Simulation summary

MnWP2 in #194 | WC | electronic density of states near the Fermi level (within about 0.2 eV) 0.495 states/eV per atom | largest atomic spin magnetic moment 1.627 μB
Au8Ag2InGa in #12, C2/m ordered phase | DFT (r2SCAN) | electronic density of states near the Fermi level (within about 0.4 eV) 0.283 states/eV per atom